DFT results

| formula | space group | method | result | measured |
|---|---|---|---|---|
| Li₂Ca₄Te₅ | Imm2 | DFT (PBE) | density 4.10 g/cm³; cohesive energy 3.52 eV/atom | - |
| Sc3Ni2Si | Fd-3m | DFT (r2SCAN) | density 4.81 g/cm³; energy above competing phases 26 meV/atom; cohesive energy 4.96 eV/atom; states at Fermi level 0.33 per eV per atom | - |
| R-manganese dioxide | - | DFT (PBE) | density 4.72 g/cm³; cohesive energy 5.07 eV/atom | density = 4.87 g/cm³ (ramsdellite, X-ray density); MnO2 (phase not stated): cohesive energy = 1299.1 kJ/mol, or 4.4881 eV per atom (298.15 K, atomisation enthalpy at 298 K) |
| double perovskite Ca2MnReO6 | P21/c | DFT (r2SCAN) | density 5.93 g/cm³; energy above competing phases 0 meV/atom; cohesive energy 5.71 eV/atom | - |
| Mn2NiZn | Fm-3m | DFT (r2SCAN) | density 7.39 g/cm³; cohesive energy 3.33 eV/atom; states at Fermi level 0.43 per eV per atom | - |
| Mn₂OSe | I4̄2d | BEEF-vdW | density 4.73 g/cm³ | - |
| BiVO4 | P21/m | DFT (PBE) | density 5.47 g/cm³ | BiVO4 (pucherite, Pbcn): density = 6.63 g/cm³ (calculated from unit cell, X-ray) |
| potassium calcium chloride (KCaCl₃) | Cmcm | DFT (r2SCAN) | density 2.23 g/cm³; energy above competing phases -14 meV/atom; cohesive energy 3.94 eV/atom | KCaCl3 (chlorocalcite, Pnma): density = 2.155 g/cm³ (calculated from unit cell, X-ray) |